First-principles data

thermal ALD of Ru on Ru(10-15) using Ru(acac)2(CO)2 and O2, doses: 10 Pa for 2 s then 100 Pa for 10 s, with 5 s purges, acac: acetylacetonate by a mean-field microkinetic model on r²SCAN+rVV10//rev-vdW-DF2 (worse than guessing on published processes) (remark: this model missed its lab check; every site acts as a step edge in the model; the precursor already loosens a ligand as it lands; the model has no sink for the precursor's carbon, so any that stays limits growth; saturation is unsure, as dense layers rebuild the surface; self-limited growth) → net Ru growth per cycle (200 °C) 1.8 atoms/nm², net Ru growth per cycle (300 °C) 4.0 atoms/nm², net Ru growth per cycle (400 °C) 4.1 atoms/nm²
thermal ALD of RuSi on Ru/Si-terminated CsCl-type RuSi(110) from RuCp2, then SiH4, doses: 10 Pa for 2 s then 100 Pa for 10 s, with 5 s purges by a mean-field microkinetic model on optB88-vdW//rev-vdW-DF2 (worse than guessing on published processes) (remark: this model missed its lab check; growth from the precursor alone may be false; the model has no sink for the precursor's carbon, so any that stays limits growth; no growth of RuSi, with solid SiC favoured; that may be false, as this functional puts deposition too far uphill; not yet steady) → net Ru growth per cycle (300 °C) 0.00 atoms/nm², net Si growth per cycle (300 °C) 0.0075 atoms/nm²